{"compound": "Ti3Nb2C4", "space_group": "C2/m", "system": "B_{C} (next to 1 Nb and 5 Ti), 1 in 12", "method": "DFT-PBEsol", "energy of substitution [eV]": 1.0}
{"compound": "A15 Nb3Ge", "space_group": "Pm-3n", "system": "Zn substituting for Nb, 1 in 24", "method": "r²SCAN+SOC", "energy of substitution [eV]": 0.4}
{"compound": "Zn2SnSe4", "space_group": "I-42m", "system": "Ti substituting for Sn, 1 in 5", "method": "DFT (r2SCAN)", "energy of substitution [eV]": -1.8}
{"compound": "nickel disilicide", "space_group": "Fm-3m", "system": "Pt_{Si}, 1 in 32", "method": "r²SCAN+SOC", "energy of substitution [eV]": -1.3}
{"compound": "TaMo2", "space_group": "I4/mmm", "system": "Pb_{Mo}, 1 in 18", "method": "r²SCAN+rVV10", "remark": "doubtful", "energy of substitution [eV]": 3.0}
{"compound": "YFeC", "space_group": "P42/mmc", "system": "Sr substituting for Y, 1 in 8", "method": "BLYP", "remark": "doubtful: it includes the strain energy of another functional's geometry", "energy of substitution [eV]": 2.0}
{"compound": "Sn4Ge2STe5", "space_group": "P3m1", "system": "Sb_{Te} (site 5 of 5), 1 in 20", "method": "DFT-PBEsol", "energy of substitution [eV]": 0.5}
{"compound": "tungsten diarsenide", "space_group": "C2/m", "system": "Te_{W}, 1 in 12", "method": "DFT-PBEsol", "energy of substitution [eV]": 3.4}
{"compound": "Sc4Rh2CoZn", "space_group": "R-3m", "system": "La_{Sc} (next to 1 Co, 4 Rh, 6 Sc and 3 Zn), 1 in 16", "method": "PET-OMat-S (machine-learned potential)", "energy of substitution [eV]": 1.2}
{"compound": "Hf3TiN4", "space_group": "C2/m", "system": "B_{N} (site 1 of 5), 1 in 24", "method": "hybrid DFT (HSE06)", "remark": "doubtful: it includes the strain energy of another functional's geometry", "energy of substitution [eV]": 1.9}
{"compound": "Ta4Mo5", "space_group": "I4/mmm", "system": "Nb substituting for Ta, 1 in 12", "method": "hybrid DFT (HSE06)", "energy of substitution [eV]": 0.1}
{"compound": "Ga6P5As", "space_group": "P31m", "system": "S substituting for P (site 2 of 2), 1 in 15", "method": "DFT-PBEsol", "remark": "doubtful", "energy of substitution [eV]": 0.3}
{"compound": "Zr4N3", "space_group": "P-1", "system": "Ti substituting for Zr (5-fold site), 1 in 16", "method": "r²SCAN+SOC", "remark": "doubtful: it includes the strain energy of another functional's geometry", "energy of substitution [eV]": 0.4}
{"compound": "WAl5", "space_group": "P6322", "system": "Pd substituting for Al (site 3 of 3), 1 in 30", "method": "TM", "remark": "doubtful: it includes the strain energy of another functional's geometry", "energy of substitution [eV]": -0.6}
{"compound": "Si4CGe3", "space_group": "P3m1", "system": "Sn substituting for C, 1 in 4", "method": "PET-OMat-S (machine-learned potential)", "energy of substitution [eV]": -2.7}
{"compound": "NbPd5Ag2", "space_group": "I4/mmm", "system": "Pt_{Pd} (next to 4 Ag, 2 Nb and 6 Pd), 1 in 20", "method": "PET-MAD-S 1.6 (machine-learned potential)", "energy of substitution [eV]": -0.2}
{"compound": "CoNi7Si2Ge2", "space_group": "Pm", "system": "Al_{Si} (next to 10 Ni), 1 in 4", "method": "DFT (LDA)", "remark": "doubtful: it includes the strain energy of another functional's geometry", "energy of substitution [eV]": 0.2}
{"compound": "La6Sn2NO", "space_group": "Fm-3m", "system": "C_{O}, 1 in 4", "method": "SevenNet-l3i5 (machine-learned potential)", "energy of substitution [eV]": 5.2}
{"compound": "molybdenum oxide tetrachloride", "space_group": "I4", "system": "N_{O}, 1 in 4", "method": "r²SCAN+rVV10", "energy of substitution [eV]": 4.3}
{"compound": "Sc2Pd2Sn", "space_group": "P4/mbm", "system": "Pb substituting for Sn, 1 in 6", "method": "DFT-PBEsol", "energy of substitution [eV]": 0.6}
{"compound": "Ti3MoSi4", "space_group": "Pmmm", "system": "Ta_{Mo}, 1 in 4", "method": "DFT (r2SCAN)", "energy of substitution [eV]": -0.3}
{"compound": "Mn3Si4", "space_group": "I4/mmm", "system": "Zn_{Si} (next to 8 Mn and 6 Si), 1 in 20", "method": "DFT (r2SCAN)", "remark": "doubtful: the cells may be in different spin or electronic states, so their differences needn't come from the stated change", "energy of substitution [eV]": 0.5}
{"compound": "L12 Pd3Sn", "space_group": "Pm-3m", "system": "Ga_{Pd}, 1 in 24", "method": "DFT (r2SCAN)", "energy of substitution [eV]": 0.3}
{"compound": "Pd3Cu3In2", "space_group": "Pmmm", "system": "Pb substituting for In, 1 in 8", "method": "DFT-PBEsol", "energy of substitution [eV]": 1.1}